TASK predicts that vacant O site near the boundary between non-crystalline SiO2 and non-crystalline InGaZnO4 (model 2) (at a depth of 0.5 Å in amorphous SiO2 from interface 2, with 1 Si and 2 Zn nearest neighbors) (remark: one site in one model; shallow levels aren't counted; includes a wider rearrangement of the stack) has a stable charge with the Fermi level at the VBM of amorphous InGaZnO4 of 2 e and a stable charge with the Fermi level at the CBM of amorphous InGaZnO4 of 0.00 e.
HISS gives O vacancy in the vicinity of the a-InGaZnO4/a-HfO2 interface (at a depth of 6.3 Å in amorphous InGaZnO4 from interface 1, with 2 Ga and 1 In nearest neighbors) (remark: one site in one model; shallow levels aren't counted; a nearby site is lower; a lower state of another sort isn't counted; includes a wider rearrangement of the stack; a lower structure may be missing) a stable charge with the Fermi level at the VBM of amorphous InGaZnO4 of 2 e and a stable charge with the Fermi level at the CBM of amorphous InGaZnO4 of 0.00 e.
r²SCAN gives interstitial O near the interface of amorphous Al2O3 on amorphous InGaZnO4 (3.9 Å into the amorphous InGaZnO4 from interface 1, bonded to 1 Ga + 2 O at charge +2, bonded to 1 Ga + 2 In at charge -2) (remark: one site in one model; shallow levels aren't counted; its depth differs with its charge) a stable charge with the Fermi level at the VBM of amorphous InGaZnO4 of 1 e and a stable charge with the Fermi level at the CBM of amorphous InGaZnO4 of -2 e.